Simulation summary

Q: What does r2SCAN+rVV10 give for BaH2I (space group Fmmm)?
A: The electron occupation of the 5p subshell per barium atom is 6.0, the occupied Ba 5p band center relative to the valence band maximum is -11.98 eV, the electron occupation of the 1s subshell per hydrogen atom is 1.3, the occupied H 1s band center relative to the valence band maximum is -2.81 eV, the electron occupation of the 5p subshell per iodine atom is 5.7 and the occupied I 5p band center relative to the valence band maximum is -1.66 eV.

Task: estimate the r2SCAN+U shifted to the HSE06 gap result for Mg2Co3O8 (space group P-1).
Answer: n∞ 2.57, electronic contribution to the dielectric constant 6.60, optical constant n at 589 nm 2.89, Δn (long-wavelength limit) 0.359, refractive-index anisotropy at 589 nm 0.563 and threshold energy for direct absorption of 1 per micrometer 2.55 eV

Task: estimate the DFT (r2SCAN) result for Pd5Pt4Si4 (space group I4/m).
Answer: optical reflectivity R at 450 nm 49 %, optical reflectivity R at 550 nm 55 %, optical reflectivity R at 633 nm 56 % and optical reflectivity R at 650 nm 57 %

Task: estimate the DFT (r2SCAN) result for GdMo4C4 (space group I4/m).
Answer: net magnetization 0.00 Bohr magnetons per atom

Task: estimate the DFT (r2SCAN) result for Co3MnN (space group Pm-3m).
Answer: optical reflectivity R at 450 nm 53 %, optical reflectivity R at 550 nm 48 %, optical reflectivity R at 633 nm 46 % and optical reflectivity R at 650 nm 47 %

Task: estimate the DFT (r2SCAN) result for Ga4Pd3PtSr2 (space group P-4m2).
Answer: enthalpy of formation -0.79 eV/atom

Task: estimate the DFT (r2SCAN) result for Al2CHf3Ni (space group Fd-3m).
Answer: shear modulus μ 119 GPa, E 288 GPa, Poisson's ratio (μ) 0.21, ρ 10.2 g/cm^3, incompressibility K 166 GPa and elastic anisotropy (universal index) 0.01

Task: estimate the r2SCAN+rVV10 result for Br6KRe (space group C2/c).
Answer: avg. Bader vol. (K) 20.2 Å^3, avg. Bader vol. (Re) 14.3 Å^3 and avg. Bader vol. (Br) 34.7 Å^3

Q: What does DFT (r2SCAN) give for GdO8V2Y (space group I-4m2)?
A: The V/N is 13.5 Å3/atom.

Q: What does r2SCAN shifted to the HSE06 gap give for ordered SrCd0.5Zn0.5OS (space group P3m1)?
A: The n∞ is 2.08, the electronic contribution to the dielectric constant is 4.33, the optical constant n at 589 nm is 2.16, the Δn (long-wavelength limit) is 0.090, the refractive-index anisotropy at 589 nm is 0.109 and the Abbe no. is 18.

Task: estimate the DFT (r2SCAN) result for La2Rh4Sb3Zr (space group P-4m2).
Answer: electron occupation of the 4d subshell per rhodium atom 8.4, normalized first moment of the occupied Rh 4d projected density of states about EF -2.70 eV, electron occupation of the 5s subshell per antimony atom 1.5, normalized first moment of the occupied Sb 5s projected density of states about EF -10.29 eV, electron occupation of the 5p subshell per antimony atom 3.4 and normalized first moment of the occupied Sb 5p projected density of states about EF -3.78 eV

Q: What does DFT (r2SCAN) give for AlFe14Zn (space group P4/mmm)?
A: The V/N is 11.9 Å3/atom.